Simulation summary

crystal  symmetry  functional  result  experiment
Na3Li3Sc2F12 garnet  -  r2SCAN  ion-clamped dielectric constant 2.00; lowest optical phonon frequency 65 cm⁻¹; top of the phonon spectrum at Γ with the LO–TO correction applied 633 cm⁻¹; vibrational frequency of sodium moving in phase with its own copies 173 cm⁻¹  -
rhombohedral germanium monotelluride  -  r2SCAN  ion-clamped dielectric constant 37.41  electronic permittivity 36 (295 K)
SrAgP  P63/mmc  r2SCAN  ion-clamped dielectric constant 11.00; lowest optical phonon frequency at Γ 77 cm⁻¹; top of the phonon spectrum at Γ with the LO–TO correction applied 275 cm⁻¹  -
sodium peroxide  No. 189  r2SCAN  ion-clamped dielectric constant 2.36; lowest optical phonon frequency 163 cm⁻¹; top of the phonon spectrum at Γ with the LO–TO correction applied 861 cm⁻¹; Pekar factor 1/ε∞ − 1/ε_0 0.234  -
NaHfF5  No. 148  r2SCAN  ion-clamped dielectric constant 2.25; lowest optical phonon frequency at Γ 91 cm⁻¹; top of the phonon spectrum at Γ with the LO–TO correction applied 616 cm⁻¹  -
Tl2SnF6  P-3m1  r2SCAN  ion-clamped dielectric constant 2.89; lowest optical phonon frequency at Γ 36 cm⁻¹; top of the phonon spectrum at Γ with the LO–TO correction applied 575 cm⁻¹  -
BiPaO4  I41/amd  r2SCAN  ion-clamped dielectric constant 6.40; lowest optical phonon frequency at Γ 74 cm⁻¹; top of the phonon spectrum at Γ with the LO–TO correction applied 633 cm⁻¹; average frequency of the IR-active modes 156 cm⁻¹  -
Hg2SCN  No. 2  r2SCAN  ion-clamped dielectric constant 9.05  -
NaLi3SiO4  No. 88  r2SCAN  ion-clamped dielectric constant 2.50; lowest optical phonon frequency 75 cm⁻¹; top of the phonon spectrum at Γ with the LO–TO correction applied 1007 cm⁻¹; Pekar factor 1/ε∞ − 1/ε_0 0.272  -
Mg6SbAsN2  Fm-3m  r2SCAN  ion-clamped dielectric constant 9.44; lowest optical phonon frequency at Γ 46 cm⁻¹; top of the phonon spectrum at Γ with the LO–TO correction applied 577 cm⁻¹; average frequency of the IR-active modes 148 cm⁻¹  -
thorium nitride bromide  No. 129  r2SCAN  ion-clamped dielectric constant 5.71  -
K2InAlF8  P1  r2SCAN  ion-clamped dielectric constant 1.95; lowest optical phonon frequency at Γ 34 cm⁻¹; top of the phonon spectrum at Γ with the LO–TO correction applied 714 cm⁻¹; average frequency of the IR-active modes 126 cm⁻¹  -
Cs2PbO3  Cmcm  r2SCAN  ion-clamped dielectric constant 3.70; lowest optical phonon frequency at Γ 15 cm⁻¹; top of the phonon spectrum at Γ with the LO–TO correction applied 602 cm⁻¹  -
TlScO2  No. 166  r2SCAN  ion-clamped dielectric constant 7.88; lowest optical phonon frequency 17 cm⁻¹; top of the phonon spectrum at Γ with the LO–TO correction applied 577 cm⁻¹; maximum refractive index n over all polarization directions 2.95; largest principal Born effective charge of Sc 4.36 e  -
KBeNbO4  No. 33  r2SCAN  ion-clamped dielectric constant 2.89; lowest optical phonon frequency at Γ -51 cm⁻¹; top of the phonon spectrum at Γ with the LO–TO correction applied 1010 cm⁻¹  -
Li2BAsO4  No. 9  r2SCAN  ion-clamped dielectric constant 2.50; lowest optical phonon frequency at Γ 75 cm⁻¹; top of the phonon spectrum at Γ with the LO–TO correction applied 1487 cm⁻¹  -